We ran r2SCAN meta-GGA on the Zr-Au-In compound Zr3Au2In [P4/mmm, No. 123] (+2% uniaxial strain along [001]) and found that its average transverse strain is -0.942 %.
We ran r2SCAN meta-GGA on Mg4GaSn5 [P4/mmm] (+3% uniaxial strain along [110]) and found that its average transverse strain is -1.287 %.
When titanium cobalt palladium silicide (Ti2CoPd2Si4) [P-3m1, No. 164] (-0.8% uniaxial strain along [11-20]) is calculated with r2SCAN meta-GGA, the average transverse strain is 0.314 %.
We ran HSE06 hybrid DFT on sodium indium oxide (NaInO2) [R-3m, No. 166] (-1.6% uniaxial strain along [1-100]) and found that its average transverse strain is 0.401 %.
When ordered VS0.8Se1.2 [P3m1, No. 156] (-1.2% uniaxial strain along [1-100]) is calculated with r²SCAN+D3(BJ), the average transverse strain is 0.269 %.
When ScCo2C [P6222] (+1.2% uniaxial strain along [1-100]) is calculated with r2SCAN meta-GGA, the average transverse strain is -0.393 %.
We ran r2SCAN meta-GGA on the Pt-In compound Pt2In3 [P-3m1, No. 164] (-1% uniaxial strain along [11-20]) and found that its average transverse strain is 0.365 %.
When the Ag-Cu compound AgCu8 [P-31m, No. 162] (-0.5% uniaxial strain along [1-100]) is calculated with r2SCAN meta-GGA, the average transverse strain is 0.161 %.